{"formula": "reaction [CH3][N]1[SiH2]2[N]([CH3])[C]12[CH3]* → cyclo[C(CH3)N(CH3)SiH2N(CH3)]* on Ni/Si-terminated NiSi(010) (axes b < a < c)", "xc": "rev-vdW-DF2", "remark": "not checked against measurements; a bond is so stretched that an adsorbate may be little more than its pieces", "reaction energy (each species adsorbed separately) [eV]": -0.26}
{"formula": "transition state of the gas-phase abstraction Cu(Me-amd) + Cl → Cu(CH3NC(CH2)NCH3) + HCl", "case": "doublet path; Me-amd: N,N'-dimethylacetamidinate", "xc": "ωB97X-D3(BJ)", "C-H distance (breaking bond) [Å]": 1.34, "C-H Mayer bond order (breaking bond)": 0.47, "Cl-H distance (forming bond) [Å]": 1.49, "Cl-H Mayer bond order (forming bond)": 0.57}
{"formula": "atomic H adsorbed on Si-terminated PtSi(011) (axes b < a < c) precovered with 2.5 H per nm²", "case": "1.58 nm² cell", "xc": "RPBE//rev-vdW-DF2", "remark": "the same calculation in rev-vdW-DF2 missed its lab check on clean surfaces", "formation energy (against H2(g)) [eV]": -0.59, "change in adsorption energy from the clean surface (positive if weaker) [eV]": 0.00}
{"formula": "rhombohedral BaTiO3", "sg": "R3m", "case": "Sc on Ti's site", "xc": "r²SCAN", "unpaired electrons (charge +1)": 0.0, "unpaired electrons (charge 0)": 1, "unpaired electrons (charge -1)": 0.0}